First-principles data

* cubic BAs, Cl$_\text{i}$ diffusion, path: the lowest for long-range travel, charge -1: DFT-r2SCAN (remark: not checked against measurements) migration barrier 1.58 eV, migration volume ΔV$_{m}$ = ∂E$_{m}$/∂P -1.1 Å^3, dE_m/dε for in-plane biaxial strain, (001) plane (ε > 0 in tension, min. over orientations) -31 meV/%, dE_m/dε for in-plane biaxial strain, (001) plane (ε > 0 in tension, max. over orientations) 108 meV/%, minimum strain derivative of the migration barrier over orientations, uniaxial stress along [110] (tensile strain positive) -36 meV/%, max. dE_m/dε over orientations (uniaxial stress ∥ [110], tensile ε > 0) 143 meV/%
* ScBr3 adsorbed on Al/Sc-terminated Al3Sc(111) precovered with 10.3 Sc per nm², 1.16 nm² cell: optB88-vdW//rev-vdW-DF2 (remark: the same calculation in rev-vdW-DF2 missed its lab check on clean surfaces; an adsorbed state may be short-lived; it may split as it lands) surface binding energy of the adsorbate, E$_{b}$ (negative if bound) -4.41 eV, adsorption energy relative to that on the clean surface (positive = destabilized) -1.12 eV
* non-crystalline In-Zn oxide of metal composition In:Zn = 2:1, Zn atom (bonded to 6 O; to 5 O without the defect; 2.62 Å from the defect) at interstitial H (charge -1; as a hydroxyl; nearest metals Zn at 2.4 Å, Zn at 2.5 Å, Zn at 2.5 Å, Zn at 2.6 Å and In at 3.0 Å): LAK on r2SCAN geometries (remark: such values missed their lab check; a learned potential made the glass; it may ionize in a larger cell; metals trap two of the electrons, and in HSE06 such forms are almost never as stable as charge +1) ⁶⁷Zn quadrupolar coupling constant C_Q -15.6 MHz
* amorphous In-Ga-Zn oxide (In:Ga:Zn = 1:4:1), O atom (bonded to 2 Ga and 1 Zn; 3.05 Å from the defect) at an O vacancy holding one H (charge -1; as H on metal; the missing O was bonded to 1 In, 2 Ga and 1 Zn; nearest metals Zn at 2.1 Å, In at 2.2 Å, Ga at 2.2 Å, Ga at 2.8 Å and Zn at 3.1 Å): DFT-r2SCAN (remark: not checked against measurements; a learned potential made the glass; it may ionize in a larger cell; metals trap two of the electrons, and in HSE06 such forms are almost never as stable as charge +1; without the cell's charged background, about 0.2 eV higher per unit of positive charge; with the core hole its sign may differ) O 1s binding energy shift without final-state effects, relative to the O average in the defect-free film -0.27 eV, O 1s BE shift (initial state only, same atom, defective minus pristine) 0.14 eV
* polar orthorhombic (Pca21) Hf0.5Zr0.5O2 with La on 6.25% of the cation sites and H on 3.12% of the anion sites, stress-free, one quasi-random Hf15Zr15La2O62H2 cell, lowest unconstrained path found for polarization reversal in 32 formula units: HSE06 on r2SCAN+rVV10 geometries computed energy band gap (at the transition state) 5.37 eV
* Ga vacancy near the SiO$_{2}$ interface on both polar faces of Al$_{0.25}$Ga$_{0.75}$N, 1.2 Å into the Al0.25Ga0.75N from interface 2, the N face, (000-1), of Al0.25Ga0.75N against SiO2, at a site bonded to 4 N, Fermi level at the VBM of Al0.25Ga0.75N, against α-Ga: DFT-r2SCAN (remark: one site in one model; includes a wider rearrangement of the stack; not converged with the cell's size; not checked against measurements) formation energy, charge state +2 3.44 eV, formation energy, charge state +1 4.79 eV, formation energy, charge state 0 6.18 eV
* α-Al$_{2}$O$_{3}$, C$_\text{O}$–Mg$_\text{Al}$ center, charge 0, spin 1/2, about C1 symmetry, nucleus: Al with 5 O at 1.85 to 1.98 Å and 1 C at 2.05 Å, 2.05 Å from the atom with the most spin: DFT-HSE06 ²⁷Al quadrupolar coupling constant -5.03 MHz, EFG asymmetry (V$_{xx}$ − V$_{yy}$)/V$_{zz}$ 0.55, net unpaired spin inside the atomic Voronoi polyhedron 0.033 electrons, integrated s spin density inside the atomic PAW sphere 0.006 electrons, N$_{p}$↑ − N$_{p}$↓ in the atom's PAW sphere 0.012 electrons, integrated d spin density inside the atomic PAW sphere 0.007 electrons
* zinc-blende BN, V$_\text{B}$–H$_\text{i}$ center, charge 0, spin 1, about C3v symmetry, nucleus: H with 1 N at 1.02 Å, part of the defect, 2.02 Å from the atom with the most spin: PBEsol on HSE06 geometries A$_{iso}$(¹H) 0.14 MHz, ¹H dipolar hyperfine coupling T (A∥ = a$_{iso}$ + 2T) 0.64 MHz, net unpaired spin inside the atomic Voronoi polyhedron 0.035 electrons
* initially bare anatase TiO2(001), after adsorbing 7.0 HF per nm², 1.28 nm² cell: r2SCAN+rVV10 (remark: a rebuilt layer, which a real surface needn't reach; the starting surface has a lower form) VBM of the upper half of the slab vs. vacuum -7.61 eV, LUMO energy of the top half of the slab with respect to the vacuum level -4.87 eV
* O at an interstitial site in amorphous In-Ga oxide (In:Ga = 3:1 at. ratio), site whose relaxed q = 0 state is a peroxy group, bonds in Å: first O to Ga 2.07, In 2.25 and In 2.61, second O to In 2.05 and 2.19: DFT-r2SCAN (remark: a learned potential made the glass; not checked against measurements, and a related check on crystals missed; a single hole may be bound too weakly; one site in one model; includes a lasting rearrangement of the glass; a lower form of another sort isn't counted) effective correlation energy U -0.55 eV
* hydroxylated α-cristobalite SiO$_{2}$(101) with 4.9 single silanols per nm², etch step (*O)SiF3 + HF(g) + NH3(g) → *OH + NH3(g) + SiF4(g) (HF breaking the last Si-O back bond, with NH3 as the proton's relay; once the site has reacted with 2 HF), cell area 1.63 nm²: transition-state theory on rev-vdW-DF2//r2SCAN+rVV10 (remark: r2SCAN+rVV10 missed its lab check on barriers; a higher saddle may lie on the way; a lower path may exist; the products lie above the transition state) log10 k$_{ads}$→TS (s⁻¹) at 25 °C, adsorbed state as reactant -2.6, log10 k$_{ads}$→TS (s⁻¹) at 250 °C, adsorbed state as reactant 4.2, log10 k$_{ads}$→TS (s⁻¹) at 600 °C, adsorbed state as reactant 7.8
* cubic Y2O3 (Ia-3), vacancy of Y, on the Y site with 6 O neighbours at a mean 2.28 Å, net spin 0 μB at charge -1 and 1 μB at charge -2, in a metastable form at charge -2: DFT-r2SCAN (remark: one charge is never the lowest (negative U); one vibration describes it poorly; the host also self-traps holes; from an extrapolated curve; such barriers missed their lab check, and real ones can be far lower) classical hole capture barrier at charge -2 from the configuration coordinate diagram 0.00 eV
* bare Al(111) surface, ordered monolayer of the phosphonic acid C4H11O3P (R-PO(OH)2 → RPO3H* + ½ H2, R = butyl), Γ = 3.63 molecules nm⁻², 1/cell: optB88-vdW on rev-vdW-DF2 geometries (remark: not checked against measurements; a thicker slab binds a little more weakly) ΔE$_{rxn}$ per molecule (vs uncoated surface + gas, negative if favourable) -3.05 eV
* monoclinic HfO$_{2}$, Lu$_\text{Hf}$–Sn$_\text{Hf}$ center, most stable geometry for each charge state: HSEsol (remark: the supercell may bias an open shell's anisotropy; not checked against measurements) P$_{min}$ (q = 0), lowest principal value of the elastic dipole tensor P$_{ij}$ (P > 0 for expansion) 4.4 eV, intermediate principal elastic dipole component, charge 0 (sign convention: positive = expansive) 9.6 eV, largest principal value of the elastic dipole tensor in charge state 0 (positive for lattice expansion) 13.0 eV
* bare Mo(110), band of the antisymmetric Mo-C stretch of CH2 bonded to three Mo (one mode per cell) at the reacting site after the step Me* → CH2* + H* (earlier: Me is adsorbed alone), 1.1 nm² cell: rev-vdW-DF2 (remark: such values missed their lab check in r2SCAN+rVV10; the product may have lower forms) ω$_{harm}$ 365 cm⁻¹
* C$_{2}$H$_{4}$NO$_{2}$⁻ binding to [Pb(C$_{2}$H$_{4}$NO$_{2}$)(H$_{2}$O)$_{3}$]⁺ in water to give [Pb(C$_{2}$H$_{4}$NO$_{2}$)$_{2}$] with release of 3 H$_{2}$O, ligand, in any protonation state: glycinate: PBE0-D3(BJ)/SMD//B3LYP-D4 with 12 explicit outer waters (remark: the same calculation in ωB97M-V/SMD missed its lab check; the method's mean absolute error on like measurements is 3.3 log units) log₁₀ K$_{bind}$ (25 °C) 4.0